DFT results

CoFeLi4N2 in P-3m1, trigonal was studied in r²SCAN, where its density equals 3.25 g/cm³, its energy above competing phases equals 79 meV/atom, its cohesive energy equals 3.53 eV/atom and its states at Fermi level equals 0.05 per eV per atom. Within r2SCAN+rVV10, Ag33Sr20 in Immm, orthorhombic is found to have a density of 6.07 g/cm³, an energy above competing phases of 27 meV/atom, a cohesive energy of 2.94 eV/atom and a states at Fermi level of 0.38 per eV per atom. Within r²SCAN, NaPa3P4 in R-3m is found to have a density of 7.54 g/cm³, an energy above competing phases of 14 meV/atom, a cohesive energy of 5.44 eV/atom and a states at Fermi level of 0.71 per eV per atom. CuPd(HCO3)(NO3)3 in P2_1, monoclinic was studied in r2SCAN+U+rVV10, where its density equals 2.94 g/cm³. AlPmO3 in R-3c, rhombohedral was studied in r²SCAN, where its density equals 6.98 g/cm³ and its energy above competing phases equals -76 meV/atom. LiCa3AlAs2S2 in P21/c was studied in r2SCAN+rVV10, where its density equals 3.12 g/cm³, its energy above competing phases equals -26 meV/atom and its cohesive energy equals 4.39 eV/atom. Within r²SCAN, TiBi2TeO8 in P-1, triclinic is found to have a density of 7.77 g/cm³, an energy above competing phases of -3 meV/atom and a cohesive energy of 4.64 eV/atom. Within r2SCAN+rVV10, MgCs4S3 in P-1, triclinic is found to have a density of 3.96 g/cm³, an energy above competing phases of 26 meV/atom and a cohesive energy of 3.19 eV/atom.